First-principles data

r²SCAN run on MgScRh in I4mm (remark: doubtful) finished: average DOS within approximately ±0.2 eV of the Fermi level = 0.254 states/eV per atom, mean magnitude of the group velocity on the Fermi surface = 2.697 10⁵ m/s, c-axis Drude plasma frequency = 1.997 eV, c-axis resistivity–mean free path product = 47.63 10⁻¹⁶ Ω m²